First-principles data

wurtzite-stannite Cu2CdGeS4 (space group Pmn21), Au substituting for Cd, 12.5% Au | DFT-HSE06 | calculated maximum bandgap in the neighbourhood of the Fermi energy: 1.621 eV | calculated occupied-unoccupied gap: 0.000 eV; vs observed: undoped Cu2CdGeS4 (wurtz-stannite, Pmn21): band gap = 2.0 eV (300 K, average or recommended value)
MnRu7Si4 (space group Cc), far configuration | DFT-HSE06 | DOS near EF (about ±0.4 eV): 0.403 states/eV per atom | spin polarization P close to the Fermi level: 3.61 % | total magnetic moment per cell: 7.105 μ_B | maximum spin magnetic moment on a single atom: 3.771 μ_B
Pt4NiAu (space group P4/mmm), point defect Va_Pt (q = 0) (next to 4 Ni and 8 Pt), supercell size: 24 atoms, reference: pure elements | DFT-PBEsol | formation energy E_f: 1.44 eV
SrIrGe3 (space group I4mm) | SG4 | DOS near EF (about ±0.2 eV): 0.343 states/eV per atom
Zn2VO4 (space group C2/m) | PET-OMat-S (machine-learned potential) | G_Hill: 50.22 GPa | Hill Young's modulus EH: 134.5 GPa | ν_VRH: 0.340 | polycrystalline longitudinal sound velocity: 6.501 km s⁻¹ | S-wave velocity of the polycrystalline material: 3.204 km s⁻¹ | Debye temperature from elastic wave velocities: 468.9 K
scheelite SrWO4 (space group I41/a), (101) surface, 14.8 Å film | WC | calculated minimum direct energy gap: 4.673 eV
SrPt2InSb (space group P2_1/m), (010) facet, film thickness 9.0 Å | DFT-PBEsol | DOS near EF (about ±0.2 eV): 0.519 states/eV per atom
Cs2UO4 (space group Cmmm), neutral U vacancy, 28-atom cell | DFT-PBEsol | total magnetic moment per cell: 6 μ_B
CsAg2Br3 (space group Cmcm), S substituting for Br (4-fold site), 1 in 12 | DFT-r2SCAN | total magnetic moment per cell: 0.999 μ_B | maximum spin magnetic moment on a single atom: 0.278 μ_B
Ba3TaNbCrO9 (space group P3m1) | OFR2 | total magnetic moment per atom: 0.13 μB/atom
MgY3Sc3Se8 (space group R-3m), point defect H_i (q = 0), supercell size: 30 atoms, reference: pure elements | DFT-r2SCAN | formation energy E_f: 0.28 eV
Ca2RhPt3Sn4 (space group P-4m2) | rev-vdW-DF2 | DOS near EF (about ±0.4 eV): 0.470 states/eV per atom
Cu4Ni (space group I4/m) | DFT-PBEsol | mean atomic volume: 11.1 Å³/atom
antifluorite dimagnesium germanide, point defect Mo_Mg, 1 in every 32 substituted | N12 (remark: doubtful) | total magnetic moment per cell: 0.222 μ_B | maximum spin magnetic moment on a single atom: 0.253 μ_B
Ti2MnRh2CuGa2 (space group P-4m2) | DFT-r2SCAN | DOS near EF (about ±0.4 eV): 0.362 states/eV per atom
pyrite-type PbO2 (space group Pa-3), Mn substituting for Pb, 1 in 8 | r2SCAN+rVV10 | total magnetic moment per cell: 3.002 μ_B | maximum spin magnetic moment on a single atom: 2.730 μ_B